Computed values

| Compound | Case | Theory | Remark | Initial-state contribution to the Ga 1s binding energy shift from the average over Ga atoms in the defect-free film [eV] | Ga 1s binding energy shift in the initial-state approximation, relative to the same atom without the defect [eV] |
|---|---|---|---|---|---|
| amorphous Ga-Zn oxide (Ga:Zn = 5:1) | Ga atom (bonded to 4 O; 2.54 Å from the defect) at two interstitial H from a split H2 (charge 0; as one H on metal and a hydroxyl; the metals nearest to either H are Ga at 1.6 Å, Ga at 2.4 Å, Ga at 2.5 Å, Zn at 2.8 Å and Ga at 3.0 Å) | DFT (r2SCAN) | not checked against measurements; a learned potential made the glass; with the core hole its sign may differ | 0.03 | 0.63 |